| Compound | Space group | Case | Method | Result |
|---|---|---|---|---|
| monoclinic Co₂Al₉ | P2₁/c | single Al ↔ Co site swap, charge: 0 | DFT-r2SCAN | antisite pair formation energy (nearby sites) 2.23 eV |
| Ag8In | I4/mmm | (100) surface, ending in half a plane of Ag2In over 3 Ag | DFT-r2SCAN | shift of the outer Ag atoms toward the vacuum, relative to the slab midplane -0.20 Å; shift of the outer In atoms toward the vacuum, relative to the slab midplane -0.06 Å |
| ScMgPd2Ga2 | P-3m1 | (10-10) surface, ending in ScMg over PdGa and, on the other side, ending in PdGa over PdGa | DFT-r2SCAN | surface energy averaged over both terminations 1.50 J/m²; isotropic part of the mean tensile surface stress 0.6 N/m |
| tetragonal BeCdGe₂As₄ | I4̄ | (001) surface plane, top layer a half-occupied layer of As, then CdGe, from the bulk band edges | DFT-HSE06 | E_vac − E_CBM 4.23 eV |